DFT results

CsF6TiTl (space group P3m1, trigonal) by HSE06 hybrid DFT => calculated VBM–CBM gap 5.3 eV
ordered Sn0.2Si0.3Ge0.5 (space group Cm, monoclinic), neutral Sn vacancy (V_Sn) (site 1 of 2), 30-atom supercell by DFT (PBEsol) => density of states within about 0.4 eV of the Fermi energy 0.217 states/eV per atom
Al4CuRu(11-20) surface (space group R-3m, rhombohedral), 4.1 Å thick by DFT (PBE) => vacuum work function 4.5 eV
BiSb3Te6, ultrathin sheet by HSE06 hybrid DFT => electron affinity χ 4.2 eV
C2TaV (space group R-3m, rhombohedral), Zr replacing Ta (Zr_Ta), 1 out of 7 by DFT (PBEsol) => substitution energy E_sub -0.2 eV
CFe2SiTh(100) surface (space group Cmcm, orthorhombic), 7.7 Å thick by r2SCAN meta-GGA => magnetic moment 0.4 μB/atom
Cs2F6MoTl (space group Fm-3m, cubic) by DFT-LDA => maximum site-projected spin moment 2.463 Bohr magnetons
PbS2Sn (space group P21/m, monoclinic), ultrathin sheet, 1 monolayer by rev-vdW-DF2 (remark: doubtful) => ionization energy 4.9 eV
ordered Zr0.5Ti0.5N (space group R-3m, rhombohedral) by DFT (PBE) => enthalpy of formation -1.7 eV per atom
BiSb3SeTe5 (space group R3m, rhombohedral), P replacing Se (P_Se), 1 out of 4 by rev-vdW-DF2 => calculated largest eigenvalue gap in the neighborhood of the Fermi level 0.311 eV, calculated energy gap between occupied and unoccupied states 0.000 eV
ordered In0.6Al0.4As(100) surface (space group Imm2, orthorhombic), 6.3 Å thick by PBE+D3 (remark: doubtful: it includes the strain energy of another functional's geometry) => surface energy γ 0.8 J/m2
chalcopyrite AgGaSe2 (space group I-42d), (110) surface, 4.2 Å film by DFT (PBEsol) => ionization energy 6.0 eV